| formula | space group | system | functional | remark | result |
|---|---|---|---|---|---|
| In5Ga2P7 | Cm | Pb(In) defect (site 3 of 3), 1 out of 10 | PET-OMat-S (machine-learned potential) | - | substitution energy E_sub 1.30 eV |
| YbTlSSe (11-20) surface | R3m | film thickness 8.4 Å | GGA-PBE | - | mean nearest-neighbour (NN) spacing 2.738 Å; slab thickness d between the centres of the outermost atoms 6.634 Å; closest atom–atom distance 2.589 Å |
| Al2PbGeI2 | P3m1 | two-dimensional structure, 2-layer-thick film | LDA | doubtful | energy of cleavage 0.24 J/m2 |
| CsLiCl2 | P4/nmm | - | GGA-PBE | - | calculated density 2.983 g/cm³; mean nearest-neighbour (NN) spacing 2.708 Å; length of lattice vector a 4.939 Å; lattice constant c 9.621 Å; average Cl nearest-neighbor distance 2.480 Å |